Simulation summary

Q: What does r²SCAN on r²SCAN+rVV10 geometries give for the reaction Si-O + NH3 → Si-NH2 + H-O of one molecule with one Si-O bond in a-Zn2SiO4 (at one 1.63 Å bond picked as typical, with the attacked Si bonded to 4 O, and the leaving O to 1 Si and 2 Zn at angles of 124° and 129° to the bond) (remark: barely checked against measurements; a learned potential made the glass; other bonds change too; probably about 0.2 eV too low, to judge by coupled cluster on molecules; the search is unsure in glasses with a metal; includes the molecule's move from another atom, where it may react more easily; the attacked bond doesn't fully break)?
A: The Ea (from the molecule's lowest state next to the bond) is 1.67 eV.

Task: estimate the DFT-HSE06 result for Si on Hf's site near the interface of Hf0.5Zr0.5O2/SiO2 on Si(001) (0.9 Å into the amorphous Hf0.5Zr0.5O2 from interface 2, the first interface of SiO2 with Hf0.5Zr0.5O2, at a site bonded to 6 O) (remark: one site in one model; one charge is only metastable; the glass itself may hold the carrier; not converged with the cell's size; this method missed its lab check).
Answer: trap energy ET − EV for the 0/-1 transition, referenced to the Si valence band 2.10 eV, trap depth below the Si conduction band, 0/-1 transition -0.98 eV, (0/-1) charge transition level above the a-SiO2 VBM 5.58 eV, EC − Et (0/-1, a-SiO2) 1.90 eV, (0/-1) charge transition level above the a-Hf0.5Zr0.5O2 VBM 5.22 eV and EC − Et (0/-1, a-Hf0.5Zr0.5O2) 0.09 eV

Task: estimate the DFT-PBEsol result for the band of the bend of OH bonded to two Hf (the highest in wavenumber of 3 such; one mode per cell) at the reacting site after the step O-H* + HfCl4 → O-HfCl3* + HCl on hydroxylated m-HfO2(-111) with 2.3 terminal and 2.3 bridging OH groups per nm² (1.3 nm² cell) (remark: not checked against measurements; the product may have lower forms; rough, from few k-points).
Answer: per-cell infrared absorption intensity summed over x and y in the surface plane 100 km/mol

Task: estimate the PBEsol (partly with r²SCAN force constants) + T-matrix result for Fe on Ga's site in beta-Ga2O3 (C2/m) (octahedral Ga site, charge +1, 2 unpaired electrons) (remark: not checked against measurements; the defect's scattering is probably a little low; a charged defect's resonance can depend on the cell's size; leaves out scattering by the defect's spin or reorientation; the change in the bonds probably reaches beyond the atoms calculated; sensitive to a small gap between the defect's levels).
Answer: minimum resonant phonon-scattering frequency, sharp or broad, from the phase shifts δ(ω) 4.9 THz

Q: What does harmonic transition-state theory on RPBE//rev-vdW-DF2 give for H2* → 2 H* on aluminum/scandium-terminated Al3Sc(111) precovered with 4.3 N(CH3)2* per square nanometre (1.16 nm² cell)?
A: The log10 of the rate constant of the forward reaction in s⁻¹ at 200 °C is 7.3, the log10 of the rate constant of the forward reaction in s⁻¹ at 300 °C is 8.2, the log10 of the rate constant of the forward reaction in s⁻¹ at 400 °C is 8.8, the log10 of the reverse reaction rate per site in s⁻¹ at unit coverages and 300 °C is 6.2 and the base-10 logarithm of the reaction probability per incident gas molecule at 300 °C, if not blocked by the layer is -6.0.

Q: What does r²SCAN+rVV10 give for the reaction OH(surface) + HBr(g) → Br(surface) + H2O(g) on partially Br-exchanged GaN(10-10) (4.1 OH per nm² replaced by Br), originally with one OH on each top Ga and one H on each top N (0.99 nm² cell) (remark: not checked against measurements)?
A: The mean reaction energy between zero coverage and this coverage is -0.55 eV and the mean energy change of the reaction on going from 2.0 nm⁻² to this coverage is -0.44 eV.

Q: What does harmonic transition-state theory on r²SCAN+rVV10//rev-vdW-DF2 give for the reaction IrCp(CO)2* → IrCp(CO)* + CO* on Ir(111) precovered with 5.6 CO per nm² (1.61 nm² cell) (remark: the same calculation in rev-vdW-DF2 missed its lab check on clean surfaces' barriers; may be too fast, as any rise to the separated fragments isn't counted)?
A: The base-10 logarithm of the reaction probability per incident gas molecule at 300 °C, if not blocked by the layer is 0.0.

Q: What does RPBE//rev-vdW-DF2 give for the reaction Cu(hfac)(vtms)* → Cu(vtms)* + hfac* on Al-terminated θ-CuAl2(001) precovered with 5.5 C2H5 per nm² (1.83 nm² cell, hfac: hexafluoroacetylacetonate, vtms: vinyltrimethylsilane, SiC5H12) (remark: the surface itself rearranges; the layer rearranges into a higher form than its reference, and a lower one may exist; any barrier to entering the layer is left out; no saddle was found on the path)?
A: The highest energy on the proposed pathway, relative to the vapour-phase reactant is 4.25 eV.

Task: estimate the LAK on r²SCAN geometries result for an O atom (bonded to 1 In and 2 Ga; 2.76 Å from the defect) at an O vacancy (charge 0; the missing O was bonded to 1 In and 2 Ga; nearest metals Ga at 1.4 Å, In at 1.7 Å, Ga at 2.6 Å, Ga at 3.5 Å and Ga at 3.5 Å) in amorphous In-Ga oxide (In:Ga = 1:5) (remark: such values missed their lab check; a learned potential made the glass; includes a lasting rearrangement of the glass).
Answer: C_Q(¹⁷O) 4.18 MHz

Q: What does DFT-r2SCAN give for an O atom (bonded to 2 Ga and 1 Zn; 3.65 Å from the defect) at an O vacancy (charge +2; the missing O was bonded to 2 In and 1 Ga; nearest metals In at 2.2 Å, Ga at 2.8 Å, In at 3.0 Å, Zn at 3.2 Å and Ga at 3.3 Å) in non-crystalline In–Ga–Zn oxide with [In]:[Ga]:[Zn] = 1:3:2 (remark: not checked against measurements; a learned potential made the glass; without the cell's charged background, about 0.2 eV higher per unit of positive charge; with the core hole its sign may differ)?
A: The initial-state O 1s core-level binding energy shift relative to the O average in the defect-free film is 0.11 eV and the change in the atom's initial-state O 1s binding energy on introducing the defect is 0.06 eV.

Task: estimate the DFT-HSE06 result for a Si dangling bond (backed by three C) with P in place of the Si near the interface of Al2O3 on 4H-SiC(0001) (0.9 Å into the 4H-SiC from interface 1, the Si face, (0001), of 4H-SiC against Al2O3) (remark: one site in one model).
Answer: net spin moment of the cell at charge 0 0.00 μ_B, d_min of the P atom (bond to C, q = 0) 1.878 Å and IAO charge of the P atom, charge state 0 0.60 e

Task: estimate the r²SCAN+rVV10 result for a gain peak (mostly the twist of CH2 bonded to C and N) in the infrared difference spectrum (after less before, reacting groups only, field normal to the surface, 20 cm-1 line width) of the step Si-H* + Hf(NEt2)4 → Si-Hf(NEt2)3* + HNEt2 on H-saturated Si(100)-2×1 (two H per dimer, one on each Si) (1.2 nm² cell) (remark: the product may have lower forms).
Answer: ν̃_harm 1318 cm-1

Q: What does ωB97M-V/SMD//B3LYP-D4 give for the SiO2 model cluster Si(OH)2F-OSiH3 at the third transition state of its silicon–oxygen bond cleavage by HF in aqueous medium (6 further explicit waters, etchant at 1 mol/L, associative path; at this point: Si-O breaks)?
A: The Si-O Wiberg bond order (bond to the leaving group) is 0.24, the partial charge on the central Si from IAO population analysis is 2.00 e and the leaving O atom charge (IAO) is -0.88 e.

Q: What does HSE06 ΔSCF on r²SCAN+rVV10 geometries give for an N atom (in C12H29N3Ta; bonded to C and Ta, and to Zr of the surface) of reacted Ta(NtBu)(NEt2)3 (split into C12H29N3Ta (on O and Zr) and C4H10N (on Zr)) on bare, unpassivated (-111) surface of the monoclinic polymorph of ZrO2 (coverage 0.56 per nm²) (remark: its lab check passed, but had no case like this; other products may be lower)?
A: The binding energy Eb of the nitrogen 1s level with respect to the vacuum level of the surface without adsorbates (calibrated to one measured line) is 402.27 eV.

Q: What does DFT-PBEsol give for Rh_Nb at the 1/2⟨111⟩ edge dislocation in columbium (Im-3m) (Burgers vector 1/2⟨111⟩, line along ⟨112⟩, glide plane (110), one defect per 8.0 Å of line) (remark: the same calculation in r2SCAN missed its lab check in other metals)?
A: The Eb to the dislocation, positive if attractive is 0.19 eV.

Task: estimate the r²SCAN+rVV10 result for N2 adsorbed on bare rutile SnO2(110) (coverage 0.78 per nm², intact).
Answer: E_def,surf 0.02 eV, deformation energy of the adsorbate 0.00 eV, interaction energy between the distorted adsorbate and distorted surface -0.44 eV, nonlocal dispersion contribution to the adsorption energy -0.13 eV, ΔZPE_ads 0.04 eV and highest normal-mode wavenumber of the adsorbate in the harmonic approximation 2440 cm-1

Q: What does LC-ωPBE-D3(BJ)/SMD//B3LYP-D4 give for the aqueous cleavage of the Ga-O bond of Ga(OH)2(H2O)-OSi(OH)3 (a cluster model of a silicate of Ga) by F⁻ (3 further explicit waters, etchant at 1 mol/L, a path on which the metal first binds the new group) (remark: this method missed its lab check; the change with temperature is unreliable; the metal has fewer neighbors than in many solids, so may react far more easily than its film; the metal may hold too few waters; ωB97M-V's barriers on metals are below measured ones; forms with a further bridge, which can be much lower, were left out)?
A: The log10(k_Eyring/s⁻¹) per bond at 80 °C with 1 mol/L etchant is 5.0.

Q: What does HISS give for interstitial H in amorphous In-Ti oxide (In:Ti = 5:1) (remark: a learned potential made the glass; not checked against measurements; single trapped electrons weren't searched, and may be lower in hybrids; some of its traps are shallow in r2SCAN, and may ionise in a larger cell)?
A: The site-to-site variation (standard deviation) of the +1/-1 defect level is 0.20 eV and the std. dev. of ε(+1/-1) across sites, each charge state taken after any hop to lower energy is 0.17 eV.

Q: What does r²SCAN+rVV10 give for the ligand transfer F* + HBr → Br* + HF, which hands Br to a top Al atom (originally bonded to 5 F) on α-AlF3(01-12) at the pentacoordinated surface site (1.92 nm² cell) (remark: the ligand ends on another atom)?
A: The ΔE_ZPE for the reaction, from isolated reactants to isolated products is 0.04 eV.

Q: What does DFT-r2SCAN give for an O atom (bonded to 1 In, 1 Ga and 1 Zn; 2.99 Å from the defect) at an O vacancy holding two H (charge +2; as one H on metal and a hydroxyl; the missing O was bonded to 1 In, 1 Ga and 2 Zn; nearest metals Zn at 2.0 Å, Zn at 2.0 Å, In at 2.2 Å, Ga at 2.4 Å and Zn at 3.4 Å) in non-crystalline In–Ga–Zn oxide with [In]:[Ga]:[Zn] = 1:1:2 (remark: not checked against measurements; a learned potential made the glass; without the cell's charged background, about 0.2 eV higher per unit of positive charge; with the core hole its sign may differ)?
A: The initial-state O 1s core-level binding energy shift relative to the O average in the defect-free film is 0.38 eV and the change in the atom's initial-state O 1s binding energy on introducing the defect is 0.23 eV.

Q: What does r²SCAN+rVV10 give for P42/nmc Hf0.5Zr0.5O2 containing 6.25 cation% Si and non-compensating O vacancies on 1.56% of the O sublattice (stress-free, one quasi-random Hf15Zr15Si2O63 cell) (remark: this method missed its lab check; the tetragonal cell is distorted, and is tetragonal only on average)?
A: The ΔE relative to the polar Pca2_1 phase is -17.4 meV per formula unit.

Q: What does r²SCAN+rVV10 give for a WSe2 multilayer of 6 layers stacked AbA CaC AbA BcB AbA BcB (sites lettered from the bottom, anions in capitals) (remark: not checked against measurements)?
A: The vacuum-aligned VBM at Γ (upper-side vacuum) is -5.086 eV, the VBM weight on layer 1 from the bottom is 1 %, the VBM weight on layer 2 from the bottom is 7 %, the VBM weight on layer 3 from the bottom is 24 %, the VBM weight on layer 4 from the bottom is 39 % and the VBM weight on layer 5 from the bottom is 24 %.

Q: What does B3LYP-D4/C-PCM give for the third transition state in the aqueous cleavage of the Si-Si bond of SiF3-SiF3 (a cluster model of silicon) by F⁻ (3 further explicit waters, etchant at 1 mol/L, associative path; at this point: Si-Si breaks)?
A: The length of the Si–Si bond to the leaving group is 3.668 Å and the absolute value of the imaginary frequency is 48 cm-1.

Task: estimate the rev-vdW-DF2 result for a layer of atomic N on the Si-terminated C49-TiSi2(021) surface (axes a < c < b, 4.9 N atoms/nm²) (remark: this method missed its lab check on pure metals; the real surface would probably be partly covered by its own adatoms).
Answer: integral adsorption energy per N atom relative to gaseous NH3 − 3/2 H2, negative if exothermic -0.41 eV